Computed values

BiSbTe₃ (R3m), 2D sheet, 2-layer stack
functional: PBE+D3(BJ)
hole effective mass (harmonic mean over directions): 0.238 m_0

Cd₅S₂SeTe₂ (Cm), neutral Se-on-Te antisite (site 1 of 2), relative to the pure elements, supercell of 30 atoms
functional: WC
remark: doubtful: it includes the strain energy of another functional's geometry
ΔEf: -0.54 eV

calcite lutetium borate, Cl at the O position, Cl doping level: 16.7%
functional: revPBE
total spin moment per cell: 1 μB
largest atomic spin magnetic moment: 0.390 μB

As₂BaNi₂ (C2/m), (001) slab, film 7.8 angstroms in thickness
functional: DFT (PBEsol)
DOS near EF (about ±0.2 eV): 0.562 states/eV per atom

Sc2Ge2S5 (P-3m1), sheet, 1 layer
functional: DFT-LDA
remark: doubtful: it includes the strain energy of another functional's geometry
formation energy: -1.24 eV atom⁻¹

CdMgSSe (P3m1)
functional: MACE-MPA-0 (machine-learned potential)
cell volume per atom: 26.7 Å³/atom

Hf₄S₁₀Zr (C2/m), 2D sheet, 1L
functional: PBE+D3(BJ)
cleaving energy: 0.40 J m⁻²

CrCl₃ (chromium trichloride), 2D sheet
functional: r2SCAN meta-GGA
VBM depth below vacuum: 7.45 eV

Al2CS (R3m), (11-20) surface, 3.5 Å film
functional: HSEsol
VBM depth below vacuum: 5.46 eV

Tl₂SiF₆ (thallium(I) hexafluorosilicate) (Fm3̄m), neutral F vacancy, calculated in a cell of 36 atoms
functional: LDA+U
theoretical largest spacing between adjacent energy levels near the Fermi level: 3.670 eV
theoretical gap between the highest occupied and lowest unoccupied levels: 0.000 eV

SnSSe (Cm), sheet, 1 layer
functional: vdW-DF
remark: doubtful
me*: 0.36 m_0

C₃V₂W (P6̄2c), (101̄0) slab, film 12.8 angstroms in thickness
functional: DFT (PBE)
work function Φ: 4.12 eV

B11 AgTi (P4/nmm), Hf at the Ti position, Hf doping level: 6.25%
functional: DFT (PBEsol)
DOS near EF (about ±0.4 eV): 0.556 states/eV per atom

K₄Nb₃S₁₂Ta (R3m)
functional: MS2
cell volume per atom: 23.7 Å³/atom

AsSiTa (P4/nmm), Ge at the Si position, +1% biaxial strain in the (001) plane, 1/8 doping
functional: DFT (PBEsol)
DOS near EF (about ±0.4 eV): 0.250 states/eV per atom

MoS₈W₃ (Pmm2), P at the S position (site 2 of 4), 1 in every 16 substituted
functional: DFT-LDA
remark: doubtful: it includes the strain energy of another functional's geometry
energy of substitution: 2.07 eV